With HSE06 on r2SCAN geometries, we obtain for substitutional Sb on the Si site at the 90° Shockley partial dislocation in Si (space group Fd$\bar{3}$m) (Burgers vector 1/6⟨112⟩, line along ⟨110⟩, glide plane (111), core structure: glide set, with the double-period reconstruction, one defect per 15.4 Å of line) (remark: the same calculation in r2SCAN missed its lab check) an E$_{b}$ to the dislocation (q = +1, E$_{b}$ > 0 attractive) of 0.28 eV.
Calculations on C on As's site at the Ga core of the perfect 60° dislocation in GaAs (space group F$\bar{4}$3m) (Burgers vector 1/2⟨110⟩, line along ⟨110⟩, glide plane (111), core structure: glide set, with a 5/7 ring and a single period, one defect per 16.0 Å of line) with HSE06 on r2SCAN geometries (remark: the same calculation in r2SCAN missed its lab check in Si; includes the potential of a charged line, which depends on the cell) yield a dislocation binding energy for a Fermi level 0.17 eV above the valence band maximum, positive if attractive of 0.71 eV and a dislocation binding energy for a Fermi level 1.08 eV above the valence band maximum, positive if attractive of 0.71 eV.
With HSE06 on r2SCAN geometries, we obtain for interstitial O at the 90° Shockley partial in Ge (space group Fd-3m) (Burgers vector 1/6⟨112⟩, line along ⟨110⟩, glide plane (111), core structure: glide set, with the double-period reconstruction, one defect per 16.1 Å of line) (remark: the same calculation in r2SCAN missed its lab check in Si; an electronic state is unsure) a dislocation binding energy for a Fermi level 0.04 eV above the valence band maximum, positive if attractive of 0.98 eV and a dislocation binding energy for a Fermi level 0.61 eV above the valence band maximum, positive if attractive of 0.98 eV.
With r2SCAN on PBEsol geometries, we obtain for Mo-site Ag impurity at the edge dislocation (b = 1/2⟨111⟩) in Mo (space group Im$\bar{3}$m) (Burgers vector 1/2⟨111⟩, line along ⟨112⟩, glide plane (110), one defect per 7.7 Å of line) (remark: this method missed its lab check in other metals) a binding energy to the dislocation (positive = attractive) of 1.02 eV.
With r2SCAN on PBEsol geometries, we obtain for substitutional Ag on the W site at the 1/2⟨111⟩ screw dislocation in W (space group Im$\bar{3}$m) (Burgers vector 1/2⟨111⟩, line along ⟨111⟩, one defect per 8.2 Å of line) (remark: this method missed its lab check) a binding energy to the dislocation (positive = attractive) of 1.07 eV.
Calculations on substitutional Ti on the Si site at the Si-core vacancy-type Frank partial in SiC (space group P6$_{3}$mc) (4H polytype, Burgers vector 1/4[0001], line along ⟨11-20⟩, fault plane (0001), lowest core structure found, one defect per 12.3 Å of line) with HSE06 on r2SCAN geometries (remark: the same calculation in r2SCAN missed its lab check in Si; the clean core has a lower form, which was corrected for) yield an E$_{b}$ to the dislocation (q = 0, E$_{b}$ > 0 attractive) of 1.08 eV.
With PBEsol, we obtain for Ru-site Cr at an ⟨a⟩ edge dislocation of the prismatic slip system in Ru (space group P6$_{3}$/mmc) (Burgers vector 1/3⟨11-20⟩, line along [0001], glide plane (1-100), one defect per 8.5 Å of line) (remark: the same calculation in r2SCAN missed its lab check in other metals) a binding energy to the dislocation (positive = attractive) of 0.51 eV.
With HSE06 on r2SCAN geometries, we obtain for Si_Al at an (a+c)-type threading mixed dislocation in AlN (space group P6$_{3}$mc) (Burgers vector 1/3⟨11-23⟩, line along [0001], glide plane (1-100), lowest core structure found, one defect per 10.0 Å of line) (remark: the same calculation in r2SCAN missed its lab check in Si; may not be converged with the cell's size) a dislocation binding energy for a Fermi level 1.35 eV above the valence band maximum, positive if attractive of 0.62 eV and a dislocation binding energy for a Fermi level 4.15 eV above the valence band maximum, positive if attractive of 1.88 eV.
With RPBE on PBEsol geometries, we obtain for the aluminum vacancy at the 60° dislocation with b = 1/2⟨110⟩ in Al (space group Fm$\bar{3}$m) (Burgers vector 1/2⟨110⟩, line along ⟨110⟩, glide plane (111), one defect per 8.5 Å of line) (remark: the same calculation in r2SCAN missed its lab check) a binding energy to the dislocation (positive = attractive) of 0.19 eV.
With RPBE on PBEsol geometries, we obtain for Cu on Ir's site at the 1/2⟨110⟩ 60° dislocation in Ir (space group Fm-3m) (Burgers vector 1/2⟨110⟩, line along ⟨110⟩, glide plane (111), one defect per 8.1 Å of line) (remark: the same calculation in r2SCAN missed its lab check in other metals) a binding energy to the dislocation (positive = attractive) of 0.51 eV.
Calculations on a vacancy on the Ga site at an a+c threading mixed dislocation (TMD) in GaN (space group P6$_{3}$mc) (Burgers vector 1/3⟨11-23⟩, line along [0001], glide plane (1-100), lowest core structure found, one defect per 10.4 Å of line) with dielectric-dependent r2SCAN hybrid on r2SCAN geometries (remark: the same calculation in r2SCAN missed its lab check in Si; the core shifts or is rebuilt, so it depends on the defects' spacing; may not be converged with the cell's size; a neighbour fills the vacancy at the core or in the bulk) yield a dislocation binding energy with the Fermi level at the middle of the band gap, positive if attractive, defect charge -1 in the bulk and +1 at the dislocation core of 5.30 eV.
Calculations on Cu-site Mo impurity at the edge dislocation (b = 1/2⟨110⟩) in Cu (space group Fm$\bar{3}$m) (Burgers vector 1/2⟨110⟩, line along ⟨112⟩, glide plane (111), one defect per 8.7 Å of line) with PBEsol (remark: the same calculation in r2SCAN missed its lab check) yield a binding energy to the dislocation (positive = attractive) of 0.18 eV.
Calculations on Mn substituting for Co at the basal ⟨a⟩ edge dislocation in Co (space group P6$_{3}$/mmc) (Burgers vector 1/3⟨11-20⟩, line along ⟨1-100⟩, glide plane (0001), one defect per 8.7 Å of line) with r2SCAN on RPBE geometries (remark: this method missed its lab check in other metals; the guest's moment changes sign between sites or methods; this method wrongly puts fcc cobalt below hcp) yield a binding energy to the dislocation (positive = attractive) of 0.39 eV.